Formula & Space group & Method & Remark & Energy relative to the composition-weighted average of SrScAgTe$_3$ and SrScAgSe$_3$ in their Cmcm forms [meV per atom] \\
\hline
orthorhombic ordered SrScAgTe$_{1.5}$Se$_{1.5}$ & Amm2, No. 38 & HSE06 & doubtful: it includes the strain energy of another functional's geometry & 16.31 \\